We ran r2SCAN+DMFT on the frontier bands at 600 K with U = 2.7 eV on pyrochlore Lu2V2O7 (u: 2.7, bands: r2scan, kelvin: 600) and found that its z component of the instantaneous local moment in frontier-band DMFT is 1 Bohr magnetons. When magnesium vanadium oxide (Mg4VO5) [#87] is calculated with r2SCAN+DMFT on the frontier bands at 600 K, the z component of the instantaneous local moment in frontier-band DMFT is 3 Bohr magnetons. When hafnium vanadium oxide (HfV2O6) [#60] (bands: r2scan, kelvin: 600) is calculated with r2SCAN+DMFT on the frontier bands at 600 K, the z component of the instantaneous local moment in frontier-band DMFT is 1 Bohr magnetons. When chromium titanium oxide (CrTiO4) [#109] (bands: r2scan, kelvin: 600) is calculated with r2SCAN+DMFT on the frontier bands at 600 K, the z component of the instantaneous local moment in frontier-band DMFT is 1.99 Bohr magnetons. We ran r2SCAN+DMFT on the frontier bands at 600 K with U = 3.3 eV and J = 0.33 eV on ruthenium oxide (Ru2O5) [#15] (u: 3.3, j: 0.33, bands: r2scan, kelvin: 600) and found that its z component of the instantaneous local moment in frontier-band DMFT is 2.83 Bohr magnetons. When rubidium silver vanadium chloride (Rb2AgVCl6) [#164] (bands: r2scan, kelvin: 600) is calculated with r2SCAN+DMFT on the frontier bands at 600 K, the z component of the instantaneous local moment in frontier-band DMFT is 2 Bohr magnetons. When V2SiO5 [#70] is calculated with r2SCAN+DMFT on the frontier bands at 600 K, the z component of the instantaneous local moment in frontier-band DMFT is 1.98 Bohr magnetons.